Crystal	Symmetry	Case	Functional	Remark	Result
O6Sn2Zr	P-31m	-	PBEsol	doubtful	harmonic mean of the directional hole effective masses 1.257 mₑ
CdMg3P3Rb	Pmm2	-	r2SCAN	doubtful	harmonic mean of the directional hole effective masses 0.909 mₑ
CoGaO3	P63/mmc	-	SCAN	-	harmonic mean of the directional hole effective masses 4.917 mₑ
Ag2AlBSe4	I-4	-	r2SCAN	-	harmonic mean of the directional hole effective masses 0.771 mₑ
C30H18	P21/c	-	rVV10	doubtful	harmonic mean of the directional hole effective masses 1.340 mₑ
Pb2S3Sn	Amm2	uniaxially strained by -1.5% along [001]	rev-vdW-DF2	doubtful	harmonic mean of the directional hole effective masses 0.317 mₑ
In2Al2PAs3	P3m1	-	PBEsol	-	harmonic mean of the directional hole effective masses 0.145 mₑ
AgCl4Li3	R3m	-	r2SCAN-L	doubtful	harmonic mean of the directional hole effective masses 2.941 mₑ
Kr	Fm-3m	-	HSE06+D3	doubtful	harmonic mean of the directional hole effective masses 2.830 mₑ
C12H8O4S4	C2221	-	r2SCAN+D3(BJ)	doubtful	harmonic mean of the directional hole effective masses 8.991 mₑ
MgZn6Se5Te2	R3m	+0.8% biaxial strain in the (0001) plane	r2SCAN	-	harmonic mean of the directional hole effective masses 0.395 mₑ; E_strained − E_unstrained 1.024 meV atom⁻¹; mean in-plane stress (negative in compression) 0.878 GPa
BaS4Ti	C2/c	-2% biaxial strain parallel to (100)	PBEsol	-	harmonic mean of the directional hole effective masses 0.984 mₑ; E_strained − E_unstrained 5.366 meV atom⁻¹; mean in-plane stress (negative in compression) -1.569 GPa
ordered GaTe0.25S0.75	Pm	-	r2SCAN+D3(BJ)	-	harmonic mean of the directional hole effective masses 0.437 mₑ
BaFeO6ScSr	F-43m	-	TM	doubtful: the gap is so narrow that the bands may be inverted	harmonic mean of the directional hole effective masses 1.230 mₑ
BaSe4SrTi	P21/m	-	r2SCAN	doubtful	harmonic mean of the directional hole effective masses 0.832 mₑ
Al2CaS4	I422	uniaxially strained by +1.6% along [100]	HSEsol	doubtful	harmonic mean of the directional hole effective masses 1.041 mₑ
AuAsS4	C2/c	-	OFR2	-	harmonic mean of the directional hole effective masses 1.972 mₑ
Na2Se2Sr	P-3m1	-	PBEsol+D3(BJ)	-	harmonic mean of the directional hole effective masses 1.256 mₑ
cubic perovskite O3PbZr	-	-	r2SCAN+rVV10	doubtful	harmonic mean of the directional hole effective masses 1.566 mₑ
Cd3Mg3S4Se2	P3m1	+3% biaxial strain parallel to (0001)	PBEsol	-	harmonic mean of the directional hole effective masses 0.481 mₑ; E_strained − E_unstrained 11.15 meV atom⁻¹; mean in-plane stress (negative in compression) 2.414 GPa
Hf2NbVO8F2	Cm	-	r2SCAN	doubtful	harmonic mean of the directional hole effective masses 2.526 mₑ
AlBGa3N5	R3m	-	PBEsol	-	harmonic mean of the directional hole effective masses 0.567 mₑ
C4H4TlI3N2	P-1	P = 2 GPa	rVV10	doubtful	harmonic mean of the directional hole effective masses 4.871 mₑ
AgLiS4Sc2	Ima2	keeping the Sc2LiAgSe4 lattice	r2SCAN	-	harmonic mean of the directional hole effective masses 0.805 mₑ